When C12H8AgN5O3 in C2 is calculated with rMS-RPBEl (remark: doubtful: it includes the strain energy of another functional's geometry), the enthalpy of formation is 0.1 eV atom⁻¹.
We ran DFT-PBEsol on Hf5Te6Se2 in C2/m and found that its enthalpy of formation is -0.9 eV atom⁻¹.
We ran AM05 on MoTi3C4 in I4/mmm (remark: doubtful: it includes the strain energy of another functional's geometry) and found that its enthalpy of formation is -0.8 eV atom⁻¹.
We ran TM on Ti3Pt in Pm-3n and found that its enthalpy of formation is -0.6 eV atom⁻¹.
When CrRu2Rh6 in C2/m is calculated with SevenNet-0 (machine-learned potential), the enthalpy of formation is 0.0 eV atom⁻¹.
We ran PET-OMAD-S (machine-learned potential) on ZnNa3 in Fm-3m and found that its enthalpy of formation is 0.1 eV atom⁻¹.
When Ag3AuHg2O8 in P-1 is calculated with optB88-vdW (remark: doubtful: it includes the strain energy of another functional's geometry), the enthalpy of formation is -0.5 eV atom⁻¹.
When monoclinic cobalt monogermanide is calculated with SevenNet-l3i5 (machine-learned potential), the enthalpy of formation is -0.3 eV atom⁻¹.
When Co3Sc2Si in P63/mmc is calculated with SCAN (remark: doubtful: it includes the strain energy of another functional's geometry), the enthalpy of formation is -0.5 eV atom⁻¹.
When NaCsGeF6 in P312 is calculated with hybrid DFT (HSE06), the enthalpy of formation is -2.9 eV atom⁻¹.
We ran rVV10 on VW5N6 in P3m1 (remark: doubtful: it includes the strain energy of another functional's geometry) and found that its enthalpy of formation is -0.2 eV atom⁻¹.
We ran DFT-PBEsol on NdBiTe in P4/nmm (remark: doubtful: the run may have ended in a false, metastable or unconverged electronic or spin state) and found that its enthalpy of formation is -1.0 eV atom⁻¹.